Simulation summary

1. methylated amorphous SiO2 (a model of SiOCH), with 2.8 Si-CH3 and 1.4 OH per nm², reaction pyrrole → NC4H4* + H* (by N-H scission, opening one of the surface's Si-O bonds), 1.45 nm² cell: ωB97M-V//r2SCAN+rVV10 (remark: r2SCAN+rVV10 missed its lab check on barriers; one patch of a glass that a learned potential made; the slab may have a lower form) transition-state energy relative to the adsorbed state 2.23 eV, transition-state energy referenced to the reactants at infinite separation 1.52 eV
2. clean ruthenium (0001) surface, (cyclopentadienyl)tris(dimethylamido)hafnium adsorbed on a full inhibitor layer of butanoic acid (bound by nPrCOOH → C4H7O2* + ½ H2; 6.3 per nm²), less one molecule per cell,, 1.57 nm² cell: transition-state theory on r2SCAN+rVV10 (remark: not checked against measurements; with estimated vibrations) log10 of the rate coefficient for molecular desorption in s⁻¹ at 150 °C 12.5
3. SiH$_3$CH$_2$CHCH$_2$ on Ni-terminated δ-Ni$_2$Si(100), indexed with b < a < c: rev-vdW-DF2 change in zero-point vibrational energy (ZPVE) upon adsorption 0.01 eV, total net Bader charge summed over the adsorbate atoms -0.05 e, ΔΦ upon adsorption (1 adsorbate per 1.05 nm²) -0.45 eV, maximum harmonic vibrational wavenumber of the adsorbate 3111 1/cm
4. rhodium aluminide (Pm$\bar{3}$m), substrate-free layer, 1.47 nm thick, parallel to the (110) plane, 7 atomic layers: r2SCAN electronic density of states at the Fermi energy, N(E$_F$) 0.263 states/(eV atom)
5. the reaction OH* → H* + O* on Al/Co-terminated CoAl(110): RPBE//rev-vdW-DF2 (remark: not checked against measurements) reaction energy with each species adsorbed separately -0.61 eV
6. reactant complex of the gas-phase ligand exchange Ru(C2H5)Cp(CO)2 + AlCl3 → Ru(C2H5)Cl(CO)2 + AlCpCl2, singlet: PW6B95-D3(BJ)//ωB97X-D3(BJ) (remark: not checked against measurements) enthalpy minus the summed enthalpies of the isolated reactants, all at 298 K -59.3 kJ mol⁻¹
7. the reaction CHNH2* → CNH2* + H* on Si-terminated MnP-type RhSi(011) (axes b < a < c): harmonic transition-state theory on rev-vdW-DF2 (remark: this method missed its lab check on barriers) lg(k$_{fwd}$/s⁻¹) at 200 °C -1.3, lg(k$_{fwd}$/s⁻¹) at 300 °C 1.2, lg(k$_{fwd}$/s⁻¹) at 400 °C 2.9, base-10 logarithm of the per-site reverse rate constant in s⁻¹ at 300 °C and unit coverages 5.6
8. Co(0001), with a full layer of H in fcc hollows, HfCl4 adsorbed, 0.84 nm² cell, gas at 10 Pa: transition-state theory on rev-vdW-DF2//r2SCAN+rVV10 (remark: not checked against measurements; another reaction may be faster) log10(equilibrium coverage) of the molecularly adsorbed species at 250 °C, as a fraction of sites and with reactions neglected -9.1
9. a-In–Ga–Zn–O with cation ratio In:Ga:Zn = 2:2:1, O atom (bonded to 2 In and 2 Zn; 3.03 Å from the defect) at interstitial H (charge -1; as a hydroxyl; nearest metals In at 2.6 Å, In at 2.6 Å, In at 2.8 Å, Zn at 3.1 Å and In at 3.2 Å): LAK on r2SCAN geometries (remark: such values missed their lab check; a learned potential made the glass; metals trap two of the electrons, and in HSE06 such forms are almost never as stable as charge +1; includes a lasting rearrangement of the glass) ¹⁷O quadrupolar coupling constant C_Q 3.12 MHz
10. pristine NiSi(010) in the Pnma setting with b as the smallest lattice parameter, C atom (in CH3Al; bonded to 3 H and Al) of reacted AlHMe2 (split into CH4Al (on Ni and Si) and CH3 (on Si)), coverage 0.89 per nm²: r2SCAN ΔSCF on r2SCAN+rVV10 geometries (remark: not checked against measurements; the thin slab distorts; the surface is metastable, as it has a lower form; other products may be lower) core-level C 1s binding-energy shift (relative to C bonded to 3 H and Al in gaseous AlHMe2, after adding the adsorbate-free surface's work function) -2.04 eV, initial-state part of the C 1s shift (relative to C bonded to 3 H and Al in gaseous AlHMe2, after adding the adsorbate-free surface's work function) 0.21 eV, final-state (screening) part of the C 1s shift (relative to C bonded to 3 H and Al in gaseous AlHMe2, after adding the adsorbate-free surface's work function) -2.25 eV
11. Rh$_2$Si (rhodium silicide) (Pnma), (011) facet, outer planes as cut: Si2/Rh2/Rh2/Rh2 at depths of 0.0/0.1/1.1/1.4 Å, axes: 5.5 × 3.9 × 7.4 Å: rev-vdW-DF2 (remark: not checked against measurements) γ$_{surf}$ 2.48 J m⁻²
12. gas-phase reaction Ta(N(CH3)2)5 → Ta(CH3NCH2)(N(CH3)2)3 + HN(CH3)2: transition-state theory on PBE0-D3(BJ) with Lindemann falloff (remark: the same calculation in ωB97M-V missed its lab check on main-group rates) base-10 logarithm of the reaction rate constant in s⁻¹ at 300 °C in N$_2$ at 100 Pa 2.2
13. gas-phase reaction AsH2(OEt) → AsH2 + OEt: CCSD(T)//PBE0-D3(BJ) (remark: not checked against measurements) bond dissociation energy at 298 K (as an enthalpy) 281.4 kJ mol⁻¹
14. aluminum nitride (P6$_3$mc), cleavage along the (01$\bar{1}$2) plane, wurtzite structure, a corrugated cut whose sides interlock by 0.61 Å, with N outermost on both sides: r2SCAN (remark: not checked against measurements; may depend on the slab's thickness) relaxed cleavage energy (sum over both faces, 1×1 cell) 7.59 J m⁻²
15. cation-codoped polar orthorhombic Hf$_{0.5}$Zr$_{0.5}$O$_2$ containing Gd (6.25% of cation sites) and Ta (6.25% of cation sites), stress-free, one quasi-random Hf14Zr14Gd2Ta2O64 cell: r2SCAN orientationally averaged static dielectric constant, clamped cell 24.6, static dielectric tensor component ε$_{11}$ at fixed strain, with 1 along the long axis a 21.2, static relative permittivity ε$_r$ along the b axis at constant strain 27.1, clamped static relative permittivity along the polar axis c 25.5
16. 3C-SiC:Al (F-43m, [Al] = 1.5×10²¹ cm⁻³, 3.12% of Si sites), periodic array of neutral dopants, at the undoped r2SCAN lattice, no spin-orbit coupling: LAK on r2SCAN geometries (remark: not checked against measurements) E$_V$(doped) − E$_V$(undoped) with the host cores aligned 0.096 eV, Bloch spectral weight of the VB edge 94 %, projection of the VBM state onto Al 2.2 %, CBM shift upon doping, with host-core alignment 0.075 eV, spectral weight retained by the conduction band edge 99 %, aluminum character of the conduction band edge 1.6 %
17. Si(110), with one H on each top Si atom, etch step (*Si)(*SiH)2SiH + HF(g) + NH3(g) → (*Si)(*SiH)2SiF + H2(g) + NH3(g) (HF replacing H, with NH3 as the proton's relay), 1.25 nm² cell: r2SCAN+rVV10 (remark: its k-points omit Γ, so the gap may be too wide) highest occupied orbital energy of the initial slab on the absolute vacuum scale -5.31 eV, lowest unoccupied level of the slab relative to the vacuum level before reaction -3.23 eV, top of the slab's occupied states relative to vacuum at the end of the step, with any evolved gas removed -5.45 eV
18. gaseous CH2FCH2F, name: 1,2-difluoroethane: ωB97X-D3(BJ) energy of zero-point vibrations 1.674 eV, lowest vibrational frequency in the harmonic approximation 148 1/cm, highest normal-mode frequency (harmonic) 3137 1/cm
19. MnOBr$_2$⁻(g) → MnOBr⁻(g) + Br(g): ωB97M-V//ωB97X-D3(BJ) (remark: not checked against measurements; spin-contaminated) reaction energy for dissociation at 0 K 3.11 eV
20. Sc-doped layered hexagonal AlN (4.17% of cation sites, layers held flat), stress-free, one quasi-random Al46Sc2N48 cell: r2SCAN (remark: not checked against measurements) energy relative to the wurtzite phase 206.2 meV per formula unit
21. initially unpassivated RuAl(110) with hydrogen adsorbed to an areal density of 8.0 atoms/nm², removal of one surface atom as AlH3(g), 1.00 nm² cell: r2SCAN+rVV10 (remark: not checked against measurements; an upper bound; r2SCAN+rVV10's magnetism here may be an artefact) E$_{rem}$, lowest value among the sites found, any ligands sourced from the surface 7.70 eV
22. Y2Pd2In (P4/mbm), r2SCAN structure: r2SCAN + SOC product of bulk resistivity and electron mean free path for current along a, with constant mean free path 23.3 ×10⁻¹⁶ Ω m², product of bulk resistivity and electron mean free path for current along c, with constant mean free path 14.7 ×10⁻¹⁶ Ω m², constant-mean-free-path ρλ (harmonic mean over the three principal axes) 19.5 ×10⁻¹⁶ Ω m²
23. amorphous In-Ga-Zn oxide (In:Ga:Zn = 1:1:2), Zn atom (bonded to 4 O at 1.96 to 2.06 Å), defect-free, quenched sample 3: r2SCAN with semicore states (remark: such values missed their lab check; a learned potential made the glass) zinc-67 quadrupolar coupling C_Q 12.7 MHz
24. scandium- and tungsten-doped TiO$_2$ anatase (2 Sc and 1 W in place of titanium in 16 formula units), lowest arrangement found, stress-free, space group P-4m2, the ideal anatase cell's axes a ≤ b, single domain at 0 K and fixed strain: r2SCAN+rVV10 with PBEsol's Born charges and ε∞ (remark: this method missed its lab check; functionals give different space groups) secant permittivity along b between ±1 MV/cm 69.1, field-induced polarization along b at 1 MV/cm 6.03 μC/cm2, energy storage density at 1 MV/cm along b 2.54 J/cm³